Simulation summary

Crystal & Symmetry & Case & Method & Mean density of states in a window of roughly ±0.2 eV centred on EF [states/eV per atom] \\
\hline
hexagonal ordered Zr0.5Ti0.5N(11-20) surface & No. 187 & 6.1 Å slab & DFT (LDA) & 0.540 \\